DFT results

| formula | space group | case | method | remark | result |
|---|---|---|---|---|---|
| monoclinic HfO2 | - | Cr_Hf center, lowest-energy configuration for each charge state | DD-r2SCAN | not checked against measurements | relaxation volume (charge -1, Fermi level at the valence band top) -1.2 Å³; relaxation volume (charge -1, Fermi level at the conduction band bottom) -2.4 Å³ |
| periclase (MgO) | - | Ag_Mg center, lowest-energy configuration for each charge state | DD-r2SCAN | not checked against measurements | relaxation volume (charge +1, Fermi level at the valence band top) 5.3 Å³; relaxation volume (charge +1, Fermi level at the conduction band bottom) 15.7 Å³ |
| Ta | Im-3m | nearest-neighbor Mn_Ta–V_Ta pair, in the lowest-lying minimum on its diffusion path | PBEsol | this method missed its lab check | relaxation volume -15.5 Å³ |
| Ir | Fm-3m | F_i center | r2SCAN | - | relaxation volume (216-site supercell) 15.0 Å³; distance from the defect atom to the nearest Ir atom 2.01 Å; Bader charge of the F defect atom -0.66 e |
| β-Si3N4 | P63/m | C on Si's site next to P on Si's site, in its lowest form at each charge | DD-r2SCAN | not checked against measurements | relaxation volume (charge 0) -7.3 Å³ |
| alpha-Al2O3 | - | nearest-neighbor N_O–V_O pair, in the lowest-lying minimum on its diffusion path | r2SCAN | a rival form or path lies close; a doubtful electronic state; not checked against measurements | relaxation volume (charge -1, Fermi level at the valence band top) 1.7 Å³; relaxation volume (charge -1, Fermi level at the conduction band bottom) -6.2 Å³ |
| hexagonal La2O3 | P-3m1 | interstitial H, in the lowest form on its migration path | PBEsol | not checked against measurements | relaxation volume (charge -1, Fermi level at the valence band top) 2.7 Å³; relaxation volume (charge -1, Fermi level at the conduction band bottom) 2.4 Å³ |
| zincblende GaP | F-43m | F_i center, in the lowest-lying minimum on its diffusion path | HSE06 | not checked against measurements | relaxation volume (charge -1, Fermi level at the valence band top) 6.4 Å³; relaxation volume (charge -1, Fermi level at the conduction band bottom) 9.5 Å³ |